DFT results

## elementary step CH₂CNCH₂* → CH₂N* + CH₂C* on RhAl(110) with mixed Al/Rh termination
rev-vdW-DF2 results
remark: not checked against measurements
ΔE_rxn (species adsorbed separately): 0.02 eV